DFT results

With DFT (PBEsol), we obtain for trigonal ordered Ga0.5Al0.5N (space group P3m1) (+4.5% equibiaxial strain in (0001)) an out-of-plane strain ε_⊥ for the (0001) orientation of -2.458 %.